Computed values

r2SCAN predicts that the neutral F vacancy (V$_{\mathrm{F}}$) (site 1 of 2) in F$_{5}$Nb$_{2}$ [No. 229] (42-atom simulation cell, Nb-rich chemical potentials) has a ΔE$_{f}$ of 1.17 eV.